Simulation summary

Q: What does HSE06+SOC give for the As-doped a-Ti0.50Ge0.50/Ge contact (sample 1, dopant on Ge site 2 in plane 2, with 4 Ge neighbors)?
A: The impurity segregation energy from the bulk is -0.676 eV and the n-SBH change is -0.226 eV.

Task: estimate the LDA (SIESTA, unrelaxed, basis: double-ζ polarised) result for Ru (10-13) GB (form 2) + tight-site vacancy (3× cell).
Answer: RA product 0.5624 fΩ m²

Task: estimate the PET-MAD (a learned potential) result for Pb hopping along Ge(for Si⁰)-Si¹⁺-CH2(for O) at a Si(110)/SiO2 interface, model C (entry 45: Si-Si 2.39 Å, Si-O-Si 141°) at +5.0% strain.
Answer: defect formation energy E_form, taking the atom in crystalline silicon as the reference 2.06 eV and net energy change on hopping -0.940 eV

Q: What does r2SCAN (CP2K, on a learned potential's structure) give for Cu hopping along Si⁰-Si³⁺-S(for O) at a Si(111)/SiO2 interface, model E (entry 33: Si-Si 2.43 Å, Si-O-Si 131°)?
A: The net energy change on hopping is 0.0785 eV and the hopping barrier is 0.0785 eV.

Q: What does PET-MAD (a learned potential) give for Li diffusion via the O–Si⁴⁺–O path at the SiO2/Si(001) interface (model A, around site 4, ∠Si–O–Si = 126° and 162°)?
A: The defect formation energy E_form, taking the atom in crystalline silicon as the reference is -1.74 eV and the hopping barrier is 0.834 eV.

Task: estimate the PET-MAD (a learned potential) result for a Σ13(320) Cu grain boundary with C at interstitial site 1, S at interstitial site 3 and substitutional C at the spacious site in a 2-fold supercell.
Answer: E_seg per defect -0.437 eV and grain boundary expansion 0.797 angstrom

Q: What does PET-MAD (a learned potential, unrelaxed) give for Ga_Ge at the a-Ti0.50Ge0.50/Ge contact (sample 1, plane 1, site 1, neighbours: 1 Ti, 4 Ge)?
A: The impurity segregation energy from the bulk is 0.131 eV.

Q: What does LDA (VASP, on a learned potential's structure) give for a Σ5(210) grain boundary in Ir with P at interstitial site 1 and B at interstitial site 2 (2-fold supercell)?
A: The E_seg per defect is -1.78 eV.